Computed values

Calculations on an anatase cell of 16 TiO<sub>2</sub> units in which gallium replaces 1 of the titanium atoms and chlorine replaces 1 of the oxygen atoms (most stable of the configurations tested, unstressed, P1 space group, axes in the ideal anatase setting with a ≤ b) with DFT-LDA (remark: the same calculation in r2SCAN+rVV10 missed its lab check; the cell is polar, so this may be a frozen ferroelectric's response) yield a frequency of the a-polarised soft phonon of 258 cm^-1, a frequency of the soft mode polarized along b of 244 cm^-1, a soft-mode frequency along the c axis of 330 cm^-1, a soft-mode fraction of the ionic dielectric constant along a of 0.40, a soft-mode fraction of the ionic dielectric constant along b of 0.45 and a fraction of the c-axis ionic permittivity due to the soft mode of 0.20.
With PBEsol (partly with r²SCAN force constants) + T-matrix and Boltzmann transport, we obtain for a substitutional In impurity at the C site (In<sub>C</sub>) in 4H-SiC (4H, C(h) site, charge state +2, 3 unpaired electrons, free-carrier scattering neglected, defect concentration 1×10²⁰ cm⁻³) (remark: the same calculation in r2SCAN missed its lab check on dopants that give free carriers; the defect's scattering is probably a little low; leaves out scattering by the defect's spin or reorientation; from a small supercell, whose images affect the defect strongly) an average defect scattering rate of 2 THz phonons from the force-constant difference alone of 0.41 ns⁻¹, an average defect scattering rate of 3 THz phonons from the force-constant difference alone of 2.3 ns⁻¹, an average defect scattering rate of 4 THz phonons from the force-constant difference alone of 12 ns⁻¹, an average defect scattering rate of 6 THz phonons from the force-constant difference alone of 110 ns⁻¹, an average defect scattering rate of 8 THz phonons from the force-constant difference alone of 150 ns⁻¹ and an average defect scattering rate of 12 THz phonons from the force-constant difference alone of 130 ns⁻¹.
Calculations on the band of the bend of SiH bonded to three Si (6 modes per cell) at the reacting site after the step SiHCl3(g) → SiHCl2* + Cl* (at two bonded surface atoms (bare Si and bare Si)) on otherwise H-covered Si(110) (1.3 nm² cell) with r²SCAN+rVV10 (remark: not checked against measurements; this method's intensities are noisy on Si and Ge, and weak ones by twofold or more; the product may have lower forms) yield an I<sub>IR</sub> per cell (E ⊥ surface) of 3.6 km/mol.
With rev-vdW-DF2, we obtain for trimethylaluminum (TMA) adsorbed on clean Ag(111) (coverage 0.87 × 10¹⁴ cm⁻², molecular state) (remark: the same calculation in r2SCAN+rVV10 missed its lab check; counts from the monomer, though the vapour can be largely dimers) an adsorption energy, defined as E(adsorbate/surface) − E(surface) − E(free adsorbate) of -0.63 eV.
With rev-vdW-DF2, we obtain for an ordered monolayer of the phosphonic acid C4H11O3P (R-PO(OH)2 → RPO3H* + ½ H2, R = butyl) on pristine (110) facet of W (4.04 molecules/nm², 2 per cell) (remark: this kind of calculation missed its lab check; such tilts were far too large) an average chain tilt angle with respect to the surface normal of 47.5 °.
With RPBE on r²SCAN geometries, we obtain for shear displacement of 1/2[110] across the (001) slip plane in cubic CoSi<sub>2</sub> (Fm-3m) (slip between atomic layers separated by 1.33 Å) (remark: not checked against measurements) a γ<sub>usf</sub> with in-plane atomic positions held fixed and relaxation along the plane normal of 2662 mJ/m².
Calculations on an isolated system of one neutral fluorine atom and one neutral iridium atom (lowest state found, referenced to the free atoms) with scalar-relativistic Hartree-Fock (remark: not checked against measurements; lacks spin-orbit coupling, which matters here) yield a potential energy of interaction with the atoms 1.4 Å apart of 5.303 eV, a potential energy of interaction with the atoms 1.5 Å apart of 1.915 eV and a potential energy of interaction with the atoms 1.6 Å apart of 0.106 eV.
With r²SCAN, we obtain for an O atom (bonded to 1 In, 1 Ga and 1 Zn; 2.39 Å from the defect) at interstitial H (charge -1; as H on metal; nearest metals Ga at 1.7 Å, Ga at 1.8 Å, Ga at 2.5 Å, In at 2.8 Å and Ga at 3.2 Å) in a-InGaZnO<sub>4</sub> obtained at a quenching rate of 270 K ps⁻¹ (remark: not checked against measurements; a learned potential made the glass; usually not the lowest form at this charge; includes a lasting rearrangement of the glass; without the cell's charged background, about 0.2 eV higher per unit of positive charge; with the core hole its sign may differ) an initial-state contribution to the O 1s binding energy shift from the average over O atoms in the defect-free film of -1.03 eV and a ΔE<sub>B</sub>(O 1s, initial state) with respect to the same site in the defect-free cell of -0.62 eV.
Calculations on gaseous LuH3⁺ (doublet, rearranged, cation of: lutetium trihydride) with ωB97X-D3(BJ) yield a shortest lutetium–hydrogen distance of 1.839 Å.
Calculations on the third transition state in the aqueous oxidation of the Si-H bond of Si(GeH3)(SiH3)(OH)-H (a cluster model of SiGe) by peracetic acid (3 further explicit waters, etchant at 1 mol/L, multistep oxidation; at this point: H-O forms, Si-H breaks, O-O breaks and 3 H transfers) with B3LYP-D4/C-PCM yield an interatomic distance r(Si-H) for the bond to the departing group of 1.588 Å and a magnitude of the imaginary wavenumber of 578 cm^-1.
With rev-vdW-DF2, we obtain for adsorbed (CH<sub>3</sub>)<sub>3</sub>CNH<sub>2</sub> on β-phase Mo<sub>2</sub>N(001) with a mixed Mo–N termination (remark: this method missed its lab check) an energy of adsorption (negative = exothermic) of -1.59 eV and an E<sub>f</sub> [CH<sub>4</sub>(g)/NH<sub>3</sub>(g)/H<sub>2</sub>(g) reference] of 1.01 eV.
With harmonic transition-state theory on rev-vdW-DF2, we obtain for the reaction Ru(C2H5)Cp(CO)2* → RuCp(CO)2* + C2H5* on Ru(0001) precovered with 10.1 H per nm² (1.59 nm² cell) (remark: this method missed its lab check on clean surfaces' barriers; the search may have missed a lower arrangement of the layer; may be too fast, as any rise to the separated fragments isn't counted) a log₁₀ of the forward rate constant k<sub>f</sub> (s⁻¹) at 200 °C of 8.1, a log₁₀ of the forward rate constant k<sub>f</sub> (s⁻¹) at 300 °C of 9.0, a log₁₀ of the forward rate constant k<sub>f</sub> (s⁻¹) at 400 °C of 9.6 and a log10 of the reactive uptake coefficient at 300 °C, excluding site blocking by the layer of 0.0.
With transition-state theory on HSE06-D3(BJ)//r²SCAN+rVV10, we obtain for the reaction C4H7O2* + H* → nPrCOOH at a full inhibitor layer of butanoic acid (bound by nPrCOOH + OH* → C4H7O2* + H2O; 4.5 per nm²) on non-crystalline Al<sub>2</sub>O<sub>3</sub> with 7.2 surface OH groups per square nanometer (in-plane cell area 1.11 nm²) (remark: r2SCAN+rVV10 missed its lab check on layers' densities and losses; one patch of a glass that a learned potential made; other bonds change too; the loss may only thin the layer; the slab has a lower form) a log10 of the net turnover frequency in s⁻¹ at 150 °C, neglecting competing reactions of -6.0, a log10 of the net turnover frequency in s⁻¹ at 250 °C, neglecting competing reactions of -1.1, a log10 of the net turnover frequency in s⁻¹ at 350 °C, neglecting competing reactions of 2.1 and a log10 of the net turnover frequency in s⁻¹ at 450 °C, neglecting competing reactions of 4.3.
Calculations on a substitutional Cr atom (Cr<sub>Cu</sub>) in fcc Cu with GGA-PBEsol yield a local magnetic moment on the solute atom of 3.0 μ_B and a defect-induced magnetic moment change ΔM of 3.8 μ_B.
With transition-state theory on r²SCAN+rVV10, we obtain for one HF molecule in porous organosilicate glass (SiCOH) with a CH3:Si ratio of 2:3 (Si<sub>27</sub>C<sub>18</sub>O<sub>45</sub>H<sub>54</sub> model) (at one supercell's bottleneck, with a closest H–H contact of 2.25 Å and its centre 2.18 Å from the nearest atom of the empty host) (remark: not checked against measurements; the glass is a bond-switching model; may hold only below about 10^4 Pa; a lower path may be missing; uncertain by an order of magnitude or more; a real film may be far more permeable) a log₁₀[P/(mol m⁻¹ s⁻¹ Pa⁻¹)] (that cell, dilute gas, 25 °C) of -10.3.
With GGA-PBEsol, we obtain for perovskite-phase SrTiO<sub>3</sub> with Ba occupying 6 of the Sr sites in 8 formula units (SG Cm, 1 SQS, stress = 0, pseudocubic a ≤ b ≤ c) (remark: not checked against measurements; the cell is polar, so this may be a frozen ferroelectric's response; omits the quantum motion that keeps real SrTiO3 non-polar; includes local shifts around the defects) an ionic polarization calculated from formal charges of 21.0 μC cm⁻².